DFT results

Compound, Space group, Case, Functional, Remark, Result
orthorhombic Y5Ni2Sn, "Fmmm, no. 69", -, DFT-r2SCAN, -, DOS within ~0.4 eV of EF 0.982 states/eV per atom
monoclinic Fe3Co3PdNi9, "Pm, no. 6", "neutral iron antisite on the nickel site (site 6 of 9), vs. pure elements, 32 atoms/cell", MACE-MPA-0 (machine-learned potential), -, defect formation energy 0.15 eV
trigonal MnRhP, "P31m, no. 157", -, DFT-PBEsol, -, DOS within ~0.4 eV of EF 0.535 states/eV per atom; electron spin polarization in an energy window around EF -45.20 %; highest spin moment of any atom 3.085 Bohr magnetons
Ni2SiO4 spinel, -, "substitutional rhodium impurity at the nickel site, 1-in-16 replacement", vdW-DF-C09, -, total spin magnetic moment of the cell 29 Bohr magnetons; highest spin moment of any atom 1.538 Bohr magnetons
Cd3ZnSn2O8, Pm, -, r²SCAN+D3(BJ), -, calculated largest Eg near the Fermi energy 1.260 eV; calculated energy separation between the highest filled and lowest empty states 1.260 eV
YPt2Ga, -, "(10-10) film, about 11 Å thick (on the ordered crystal's own axes), with Pd for the outermost Pt", DFT-PBEsol, -, E_vac − EF 3.56 eV
SrTl2O2, R-3m, "In substituting for Tl, 1 in 14", vdW-DF2, doubtful: it includes the strain energy of another functional's geometry, ΔE_sub -0.12 eV
hexagonal Mo2AlN, "P6_3/mmc, no. 194", "substitutional phosphorus impurity at the nitrogen site, 25% P doping", DFT-PBEsol, -, DOS within ~0.4 eV of EF 0.670 states/eV per atom
orthorhombic MnFe4, "Fmmm, no. 69", "(001) facet, 9.9 Å thin film", rMS-RPBEl, -, magnetization M 2.08 μ_B/atom
orthorhombic LaFeAl4, "Pmma, no. 51", "(001) facet, 20.7 Å thin film", DFT-HSE06, doubtful: it includes the strain energy of another functional's geometry, surface energy 1.25 J/m^2
InGaAsSb, Pmm2, "neutral In-on-Ga antisite (site 3 of 3), 24-atom cell", PBE0, -, calculated largest Eg near the Fermi energy 0.814 eV; calculated energy separation between the highest filled and lowest empty states 0.814 eV
rock-salt InAs, Fm-3m, -, DFT-PBEsol, -, DOS within ~0.4 eV of EF 0.496 states/eV per atom
MoRh2Al, P4/mmm, "(110) surface, 4.0 Å film", DFT-HSE06, -, calculated band-gap energy 0.00 eV
C54 RuAl2, -, "substitutional titanium impurity at the ruthenium site, 1-in-8 replacement", DFT-r2SCAN, "doubtful: the moment doesn't fit the electron count, so bands are partly filled on this k-mesh", total spin magnetic moment of the cell 3.625 Bohr magnetons; highest spin moment of any atom 1.443 Bohr magnetons
triclinic CuPbAsO4, "P-1, no. 2", "(010) facet, 11.4 Å thin film", DFT-HSE06, -, calculated band-gap energy 3.32 eV
trigonal AgInTe2, "P3m1, no. 156", "(11-20) facet, 9.1 Å thin film", DFT-r2SCAN, -, electron affinity χ 4.14 eV